{"formula": "orthorhombic CoFe2", "sg": "Fmmm, no. 69", "case": "(001) surface plane, 6.0 Å film", "xc": "PBE", "calculated VBM–CBM gap [eV]": 0.0}
{"formula": "Pt3Ti", "case": "(111)-oriented film, about 9 Å thick, with In for the outermost Pt", "xc": "PBEsol", "calculated VBM–CBM gap [eV]": 0.0}